crystal, symmetry, system, method, result
BaCu8Mg2V6O26, Pm, -, r2SCAN+U, calculated EP at the smallest direct gap 0.00 eV; calculated absorption onset relative to the band gap 0.42 eV; birefringence (λ = 589 nm) 0.386; refractive index at 589 nm 2.47
rhombohedral Sb2TeSe2, "R3m, No. 160", -, r²SCAN, calculated EP at the smallest direct gap 2.45 eV
tetragonal AgZn2GaSe4, "I-42m, No. 121", "gap: HSE06, wavelength: 589, thickness: 500", r²SCAN, calculated EP at the smallest direct gap 3.25 eV
monoclinic Ti2VO5, "C2/c, No. 15", -, r2SCAN+U, calculated EP at the smallest direct gap 0.03 eV; calculated absorption onset relative to the band gap 0.10 eV; birefringence (λ = 589 nm) 0.818; refractive index at 589 nm 1.77
tetragonal ordered Mg0.5Zn0.5Te, "P-4m2, No. 115", -, r2SCAN+rVV10, calculated EP at the smallest direct gap 6.52 eV
monoclinic LuAM, -, "gap: HSE06, wavelength: 589, thickness: 500", r²SCAN, calculated EP at the smallest direct gap 3.27 eV
triclinic InSiS3, "P1, No. 1", -, r2SCAN+rVV10, calculated EP at the smallest direct gap 0.59 eV
tetragonal ordered Cd0.2Zn0.8Se, "I-4m2, No. 119", -, r²SCAN, calculated EP at the smallest direct gap 7.75 eV